Calculated properties

compound, system, method, remark, NQCC C_Q for ¹⁷O [MHz]
amorphous InGaZnO4 of low density (5.53 g/cm³), "O atom (bonded to 1 Ga and 2 Zn; 3.95 Å from the defect) at an O vacancy (charge +2; the missing O was bonded to 2 In and 1 Ga; nearest metals In at 2.2 Å, Ga at 2.3 Å, In at 2.4 Å, In at 3.3 Å and Ga at 3.6 Å)", HSE06 on r²SCAN geometries, such values missed their lab check; a learned potential made the glass, 4.44